compound & method & result \\
\hline
CH₃CHCH₂/Mo(111) & rev-vdW-DF2 & d(C_ads–Mo_surf), shortest 2.29 Å; d(H_ads–Mo_surf), shortest 2.14 Å; longest C-H bond length in the adsorbate 1.14 Å; largest C-C bond length inside the adsorbate 1.52 Å \\
atomic C adsorbed on Mo/N-terminated β-Mo2N(001) & rev-vdW-DF2 & d(C_ads–Mo_surf), shortest 2.09 Å \\